Calculated properties

Formula  System  Functional  Bader charge of the reacting Cu atom at the transition state [e]  Bader charge of the reacting C atom at the transition state [e]  Bader charge of the reacting H atom at the transition state [e]
clean Cu(111) surface  reaction HfCp(NMe2)3 → C11H22HfN3* + H* (by C-H scission; HfCp(NMe2)3 = (cyclopentadienyl)tris(dimethylamido)hafnium) at a full inhibitor layer of butyl(dimethylamino)dimethylsilane (bound by SiMe2(nBu)(NMe2) → SiC8H20N* + ½ H2; 1.3 per nm²), less one molecule per cell,, slab cell with a surface area of 1.48 nm²  r2SCAN+rVV10  0.04  0.58  -0.24